First-principles data

Crystal & Space group & Method & Result \\
\hline
Ca2Ir2P & C2/c & r²SCAN & bare conduction-electron plasma energy E$_{p}$ 2.41 eV; minimum Drude plasma frequency over polarization directions 1.34 eV; lowest volume plasmon energy E$_{p}$ 14.30 eV; solar absorptance at zero transmittance 54 %; daylight transmittance of a 10 nm film 38 %; hyperbolic spectral bandwidth Δ(ħω) 0.00 eV \\
Y2Co3CuGe4 & P-4m2 & r²SCAN & maximum local spin magnetic moment μ$_{spin}$ within a sphere 1.57 μB \\
Dy$_{9}$Sb$_{5}$O$_{5}$ & P4/n, No. 85 & r²SCAN & Fermi-level density of states 0.23 per eV per atom \\
Ba2Pd12Si7 & P-6 & r²SCAN & imaginary part of the interband dielectric function at 3 eV 11; imaginary part of the interband dielectric function at 5 eV 6.6 \\
BaCuS$_{2}$ & P4/nmm, No. 129 & r²SCAN & principal component of the electric field gradient at the barium site 5.86 ×10²¹ V/m²; (V$_{xx}$ − V$_{yy}$)/V$_{zz}$ at the Ba site 0.00; size of the Ba NMR quadrupolar coupling C$_{Q}$ 33.5 MHz; highest ν$_{NQR}$(Ba) 16.7 MHz; principal component of the electric field gradient at the copper site -6.75 ×10²¹ V/m²; (V$_{xx}$ − V$_{yy}$)/V$_{zz}$ at the Cu site 0.00 \\
GaRhS$_{3}$ & Pnma, No. 62 & r²SCAN & elastic modulus c$_{11}$ 49.6 GPa; elastic modulus c$_{12}$ 25.5 GPa; elastic modulus c$_{13}$ 38.3 GPa; elastic modulus c$_{22}$ 145 GPa; elastic modulus c$_{23}$ 22.2 GPa; elastic modulus c$_{33}$ 66.0 GPa \\
Au$_{3}$O$_{4}$ & P2$_{1}$/c, No. 14 & r²SCAN & nearest-neighbour bond length d(Au–O) 2.02 Å \\
YInBi$_{2}$ & P4/mmm, No. 123 & r2SCAN+rVV10 & D(E$_{F}$) with spin-orbit interaction 0.51 per eV per atom \\